- LiBiF6 in P312: LDA lowest optical phonon frequency at Γ (imaginary shown as negative) 114.6 1/cm
- PtRu4Hf in F-43m, cubic: SevenNet-l3i5 (machine-learned potential) (remark: without LO-TO splitting) ω_max(Γ) 268 1/cm
- ZrCuSiAs-type CeCuOSe in P4/nmm, on the lattice of CeCuOTe: PBEsol+SOC density of electronic states g(E) within roughly 0.2 eV on either side of the Fermi level 1.677 states/eV per atom, largest on-site spin moment 0.879 μB, highest atom-resolved orbital moment m_L in absolute value 0.963 μB
- GaAg2Sr in R-3m, rhombohedral, uniaxial strain ε = +0.8% along [1-100]: GGA-PBEsol volume per atom 23.7 Å3/atom
- Pb2Ge3C in Cm, monoclinic, lattice fixed to that of Sn2Ge3C: HSE12s density of electronic states g(E) within roughly 0.2 eV on either side of the Fermi level 0.054 states/eV per atom
- SnN in P-62m, hexagonal: r²SCAN-L density of electronic states g(E) within roughly 0.2 eV on either side of the Fermi level 0.144 states/eV per atom
- Rh2Hf2AsP in P-4m2, tetragonal: GGA-PBEsol m_e* 0.31 m₀
- AlGa2CuLa in I-4m2, tetragonal: PET-OMat-S (machine-learned potential) G_Hill 47.77 GPa, Young's modulus E in the Hill approximation 119.3 GPa, C11 139.7 GPa, C12 38.72 GPa, C13 55.79 GPa, C33 131.2 GPa
- AlCd2LiSe4 in I-4, tetragonal: r²SCAN lowest optical phonon frequency at Γ (imaginary shown as negative) 52.38 1/cm, average electronic part of the relative permittivity 5.421, n_avg (long-wavelength limit, mean over directions) 2.328, birefringence (n_e − n_o) -0.035
- Pt2SrBaGe6 in Amm2, orthorhombic, uniaxial strain ε = -1.5% along [001]: GGA-PBEsol lowest optical phonon frequency at Γ (imaginary shown as negative) 82.62 1/cm
- ZnBeTe2 in P-4m2, tetragonal, uniaxial strain ε = -1.6% along [110]: PET-OMat-S (machine-learned potential) volume per atom 25.9 Å3/atom
- K3SbS2Se2 in Fmm2, orthorhombic: GGA-PBEsol (remark: doubtful) m_e* 0.80 m₀
- K3CsSe2 in P-4m2, tetragonal: r²SCAN length of lattice vector a 5.592 angstrom, unit-cell edge length c 7.906 angstrom, ρ_calc 2.742 g/cm³, average nearest-neighbor distance ⟨d_NN⟩ 3.401 angstrom
- Zn2SrF6 in C2/m, monoclinic, +2.4% (001) biaxial strain: GGA-PBEsol lowest optical phonon frequency at Γ (imaginary shown as negative) 76.84 1/cm, average electronic part of the relative permittivity 2.270, n_avg (long-wavelength limit, mean over directions) 1.507
- LaK2RbBr6 in R3, rhombohedral: N12 lowest optical phonon frequency at Γ (imaginary shown as negative) 40.42 1/cm, average electronic part of the relative permittivity 2.565, n_avg (long-wavelength limit, mean over directions) 1.601, birefringence (n_e − n_o) -0.003
- MgCd2ZnTe4 in R3m: r²SCAN+rVV10+SOC enthalpy of formation -0.62 eV per atom
- TaNb3AsN3 in Pmm2: GGA-PBEsol lowest optical phonon frequency at Γ (imaginary shown as negative) 60.73 1/cm
- Pt3Ru in Pmmm, orthorhombic: BEEF-vdW density of electronic states g(E) within roughly 0.2 eV on either side of the Fermi level 1.462 states/eV per atom
- Si5GeSn4 in I-4m2, tetragonal: GFN1-xTB (tight binding) (remark: without LO-TO splitting) ω_max(Γ) 366 1/cm
- TiAl2 in P6222: HSE (remark: without LO-TO splitting) ω_max(Γ) 360 1/cm
- BaAs3 in C2/m: GGA-PBEsol lowest optical phonon frequency at Γ (imaginary shown as negative) 42.82 1/cm
- RaLi2GeSe4 in I-42m, tetragonal, +0.8% (001) biaxial strain: r²SCAN (remark: without LO-TO splitting) ω_max(Γ) 285 1/cm
- Zn4Cd4S7Se in P3m1, trigonal: Stillinger-Weber (force field) volume per atom 22.4 Å3/atom
- NiCoLaAs2 in I-4m2, tetragonal, uniaxial strain ε = -1% along [001]: MACE-MPA-0 (machine-learned potential) (remark: without LO-TO splitting) ω_max(Γ) 231 1/cm